Calculated properties

compound & symmetry & case & theory & remark & result \\
\hline
Zn2Cd3S3Se2 & R3m & - & MACE-MPA-0 (machine-learned potential) & - & compression modulus 49 GPa \\
Al4Cu & R-3m & - & optPBE-vdW & - & volume 15.6 Å^3/atom \\
As2BGa & R3m & - & hybrid DFT (HSE06) & - & calculated min. direct gap 1.138 eV \\
AgNiZr2 & Fm-3m & - & DFT-PBEsol & without LO-TO splitting & highest phonon wavenumber at q = 0 (without LO–TO splitting) 183 cm^-1 \\
AlH2K & Cmcm & - & WC & - & CBM effective mass 0.28 m_e \\
PdTe2 & Pnnm & - & DFT-PBEsol & - & wavenumber of the lowest-lying optical phonon at the Brillouin zone centre (negative if imaginary) 34.73 cm^-1 \\
CVZr & Cmmm & fixed TiVC cell & r2SCAN+SOC & - & density of states within about 0.2 eV of the Fermi energy 0.488 states/eV per atom \\
Ag2CdZrS4 & I-42m & - & DFT (r2SCAN) & - & CBM effective mass 0.89 m_e \\